Calculated properties

[HSE06 on r²SCAN+rVV10 geometries] vacancy-compensated Sc-doped Pca2₁ ZrO2, Sc on 6.25% of cation sites and vacancies on 1.56% of O sites, epitaxially strained to the (111) plane of the polar phase at -3% biaxial strain, in its own lowest-energy orientation, single Zr30Sc2O63 SQS (remark: not checked against measurements): energy relative to the polar Pca21 film = -1.6 meV per formula unit
[DFT-LDA] monoclinic HfO2 (P21/c), epitaxially strained to the (001) plane of the polar phase at +2% biaxial strain, in its own lowest-energy orientation (remark: not checked against measurements): energy relative to the polar Pca21 film = -82.9 meV per formula unit